Ce₂Rh₃Al [R3̄m, #166]
functional: r2SCAN meta-GGA
remark: doubtful: a missing or small moment may come from starting with too little spin, or none
Hill-averaged shear modulus GH: 41.23 GPa
Hill Young's modulus EH: 112.6 GPa
elastic stiffness coefficient c11: 227.9 GPa
elastic stiffness coefficient c12: 64.45 GPa
elastic stiffness coefficient c13: 104.0 GPa
elastic stiffness coefficient c33: 264.0 GPa